[r²SCAN on r²SCAN+rVV10 geometries] hydroxylated (001) surface of monoclinic HfO2 with 7.6 bridging OH groups per nm², surface Hf atom (bonded to 6 O; 1.6 Å below the adsorbate-free surface's top heavy atom) beside the adsorbed product of the step O-H* + (O)2Hf(NMe2)2* → (O)3Hf(NMe2)* + HNMe2 (earlier: Hf(NMe2)4 binds at O-H and loses NMe2 as HNMe2, then the grafted group loses NMe2 as HNMe2 to another O-H), areal coverage of 0.95 per square nanometer (remark: the product may have lower forms): Bader charge on Hf in the ground state = 2.62 e, Bader charge of Hf with the core hole (hole charge included) = 2.77 e